Simulation summary

Y$_2$LaNi (P4mm) was studied in r2SCAN, where its E$_f$ equals -0.08 eV per atom.
La2YAlO6 (R-3) was studied in LDA, where its E$_f$ equals -3.76 eV per atom.
Within mBEEF, NbW$_3$Se$_7$Te (P3m1) (remark: doubtful: it includes the strain energy of another functional's geometry) is found to have an E$_f$ of -0.48 eV per atom.
Within PBEsol, MgSc$_2$In (P4/mmm) is found to have an E$_f$ of -0.33 eV per atom.
Within SOGGA11, Mg3CdCu2 (P4/mmm) is found to have an E$_f$ of -0.11 eV per atom.
Within PET-OMAD-S (machine-learned potential), Ta4As3P5 (P1) is found to have an E$_f$ of -0.67 eV per atom.
K$_2$Pb$_2$O$_3$ (I2$_1$3) was studied in LDA, where its E$_f$ equals -1.50 eV per atom.
Hf$_2$BTe (R-3m) was studied in r2SCAN, where its E$_f$ equals -0.80 eV per atom.
Within MACE-MPA-0 (machine-learned potential), SrYO$_4$ (Cm) is found to have an E$_f$ of -2.53 eV per atom.
Ti4As4TeSe3 (C2) was studied in LDA (remark: doubtful: it includes the strain energy of another functional's geometry), where its E$_f$ equals -0.90 eV per atom.
Ti$_2$MoAlC$_2$ (P6$_3$mc) was studied in HSE06, where its E$_f$ equals -0.76 eV per atom.
LaPtZn$_2$ (R3m) was studied in MACE-MPA-0 (machine-learned potential), where its E$_f$ equals -0.66 eV per atom.
Within optB88-vdW, ZrNiCuAl (P-6m2) is found to have an E$_f$ of -0.51 eV per atom.
Within PBEsol, PtGaSi (F-43m) is found to have an E$_f$ of -0.55 eV per atom.
K3CrMo2O6 (C2/m) was studied in HSE06 (remark: not the ground state; doubtful: the cell isn't fully relaxed), where its E$_f$ equals -1.64 eV per atom.
ZrNbCN (P4/mmm) was studied in WC, where its E$_f$ equals -1.24 eV per atom.